Computed values

crystal & space group & case & functional & result \\
\hline
CsSbClF3 & I-42m & (100) surface, ending in 2 F over Sb2Cl, half a plane of F, half a plane of F and Cs4Cl2 & r²SCAN & occupied surface-state energy relative to the VBM 0.20 eV; direction-averaged surface stress (tensile positive) 0.0 N/m \\
double perovskite LiLa$_2$IrO$_6$ & - & (010)-oriented surface, outermost layer O, subsurface O & r²SCAN & occupied surface-state energy relative to the VBM 0.25 eV; direction-averaged surface stress (tensile positive) -0.1 N/m \\
triclinic Bi$_2$S$_6$O$_{21}$ & #2 & (100)-oriented surface, outermost layer 2 O (out of SO$_2$), subsurface O (out of SO), O, S (out of SO), S (out of SO$_2$) and 2 O & r²SCAN & occupied surface-state energy relative to the VBM 0.16 eV; empty surface state depth below E$_C$ 0.27 eV; direction-averaged surface stress (tensile positive) 0.4 N/m \\
y-Y$_2$Si$_2$O$_7$ & - & (12-1)-oriented surface, outermost layer 2 O, subsurface 2 O and O & r²SCAN & occupied surface-state energy relative to the VBM 0.85 eV; direction-averaged surface stress (tensile positive) 2.1 N/m \\
monoclinic Bi$_3$AsS$_6$ & #11 & (10-2)-oriented surface, outermost layer S, subsurface S and BiAsS$_2$ & r2SCAN+rVV10 & occupied surface-state energy relative to the VBM 0.32 eV; empty surface state depth below E$_C$ 0.10 eV; direction-averaged surface stress (tensile positive) -0.2 N/m \\
cubic K$_2$MnF$_6$ & - & (110)-oriented surface, outermost layer 2 F, subsurface K$_2$MnF$_2$ & r2SCAN+U & occupied surface-state energy relative to the VBM 0.35 eV; direction-averaged surface stress (tensile positive) 0.0 N/m \\
monoclinic Ga$_4$TiO$_8$ & #12 & (001)-oriented surface, outermost layer O, subsurface Ga & r²SCAN & occupied surface-state energy relative to the VBM 1.53 eV; direction-averaged surface stress (tensile positive) 2.4 N/m \\
orthorhombic BaZnS$_2$ & #62 & (101)-oriented surface, outermost layer Zn, subsurface Ba & r2SCAN+rVV10 & occupied surface-state energy relative to the VBM 0.25 eV; direction-averaged surface stress (tensile positive) -0.1 N/m \\